First-principles data

compound  space group  case  theory  result
NaAlSe2  I4/mcm  temperature: 300  PET-MAD, anharmonic (SCPH), on a structure that the potential relaxed and DFT didn't  lowest static phonon frequency in the supercell at room temperature (SCPH, machine-learned potential) 33 cm^-1; lowest static phonon frequency among unit-cell-doubling modes at room temperature from SCPH using a machine-learning interatomic potential 38 cm^-1; σ^A(300 K) from SCPH using an ML potential 0.23; vibrational free energy F_vib at room temperature (SCPH, ML potential) -26.9 meV/atom; lowest temperature of dynamical stability from SCPH with an MLIP 0.0 K
Zn2SbN3  Imm2  temperature: 300  PET-MAD, anharmonic (SCPH), on a structure that the potential relaxed and DFT didn't  lowest static phonon frequency in the supercell at room temperature (SCPH, machine-learned potential) 40 cm^-1; lowest static phonon frequency among unit-cell-doubling modes at room temperature from SCPH using a machine-learning interatomic potential 68 cm^-1; σ^A(300 K) from SCPH using an ML potential 0.20; vibrational free energy F_vib at room temperature (SCPH, ML potential) 38.0 meV/atom; lowest temperature of dynamical stability from SCPH with an MLIP 0.0 K
InCuCaP2  P3m1  temperature: 300  PET-MAD, anharmonic (SCPH), on a structure that the potential relaxed and DFT didn't  lowest static phonon frequency in the supercell at room temperature (SCPH, machine-learned potential) 23 cm^-1; lowest static phonon frequency among unit-cell-doubling modes at room temperature from SCPH using a machine-learning interatomic potential 35 cm^-1; static frequency of the lowest Γ-point optical phonon, if polar, at room temperature from SCPH with a machine-learned potential 65 cm^-1; σ^A(300 K) from SCPH using an ML potential 0.23; vibrational free energy F_vib at room temperature (SCPH, ML potential) -14.7 meV/atom; lowest temperature of dynamical stability from SCPH with an MLIP 0.0 K
ThZrF8  P-4  temperature: 300  PET-MAD, anharmonic (SCPH), on a structure that the potential relaxed and DFT didn't  lowest static phonon frequency in the supercell at room temperature (SCPH, machine-learned potential) 53 cm^-1; lowest static phonon frequency among unit-cell-doubling modes at room temperature from SCPH using a machine-learning interatomic potential 59 cm^-1; σ^A(300 K) from SCPH using an ML potential 0.26; vibrational free energy F_vib at room temperature (SCPH, ML potential) 15.1 meV/atom; lowest temperature of dynamical stability from SCPH with an MLIP 0.0 K
InTlCl2  Fm-3m  temperature: 300  PET-OMAD, anharmonic (SCPH) (on a structure that the potential relaxed and DFT didn't)  lowest static phonon frequency in the supercell at room temperature (SCPH, machine-learned potential) 6 cm^-1; lowest static phonon frequency among unit-cell-doubling modes at room temperature from SCPH using a machine-learning interatomic potential 6 cm^-1; static frequency of the lowest Γ-point optical phonon, if polar, at room temperature from SCPH with a machine-learned potential 41 cm^-1; σ^A(300 K) from SCPH using an ML potential 0.60; vibrational free energy F_vib at room temperature (SCPH, ML potential) -97.7 meV/atom
potassium hexafluorocobaltate(III)  Fm-3m  temperature: 300  PET-OMat, anharmonic (SCPH), on a structure that the potential relaxed and DFT didn't  lowest static phonon frequency in the supercell at room temperature (SCPH, machine-learned potential) -45 cm^-1; lowest static phonon frequency among unit-cell-doubling modes at room temperature from SCPH using a machine-learning interatomic potential -45 cm^-1; σ^A(300 K) from SCPH using an ML potential 0.42
chalcopyrite zinc silicon arsenide  -  temperature: 300  PET-OMat, anharmonic (SCPH), on a structure that the potential relaxed and DFT didn't  lowest static phonon frequency in the supercell at room temperature (SCPH, machine-learned potential) 46 cm^-1; lowest static phonon frequency among unit-cell-doubling modes at room temperature from SCPH using a machine-learning interatomic potential 58 cm^-1; static frequency of the lowest Γ-point optical phonon, if polar, at room temperature from SCPH with a machine-learned potential 70 cm^-1; σ^A(300 K) from SCPH using an ML potential 0.20; vibrational free energy F_vib at room temperature (SCPH, ML potential) -10.8 meV/atom; lowest temperature of dynamical stability from SCPH with an MLIP 0.0 K
TlBiF4  P4/mmm  temperature: 300  PET-OMAD, anharmonic (SCPH) (on a structure that the potential relaxed and DFT didn't)  lowest static phonon frequency in the supercell at room temperature (SCPH, machine-learned potential) -16 cm^-1; lowest static phonon frequency among unit-cell-doubling modes at room temperature from SCPH using a machine-learning interatomic potential -16 cm^-1; static frequency of the lowest Γ-point optical phonon, if polar, at room temperature from SCPH with a machine-learned potential 43 cm^-1; σ^A(300 K) from SCPH using an ML potential 0.45
CuScSe2  P3m1  temperature: 300  PET-MAD, anharmonic (SCPH), on a structure that the potential relaxed and DFT didn't  lowest static phonon frequency in the supercell at room temperature (SCPH, machine-learned potential) 37 cm^-1; lowest static phonon frequency among unit-cell-doubling modes at room temperature from SCPH using a machine-learning interatomic potential 37 cm^-1; static frequency of the lowest Γ-point optical phonon, if polar, at room temperature from SCPH with a machine-learned potential 80 cm^-1; σ^A(300 K) from SCPH using an ML potential 0.30; vibrational free energy F_vib at room temperature (SCPH, ML potential) -29.9 meV/atom; lowest temperature of dynamical stability from SCPH with an MLIP 0.0 K